CaAs3 (P-1); DFT-r2SCAN; highest zone-centre vibrational wavenumber excluding the longitudinal-optical (LO) shift: 258 cm-1; wavenumber of the softest optical phonon: 43 cm-1; frequency of Ca vibrating in phase with its periodic images: 155 cm-1